Q: What does PBE give for monoclinic TbB3O6 [P2_1] (remark: 4f moments left out)?
A: The magnetic moment is 0.00 μB/atom.

Q: What does r2SCAN+rVV10 give for monoclinic InNbO4?
A: The magnetic moment is 0.00 μB/atom.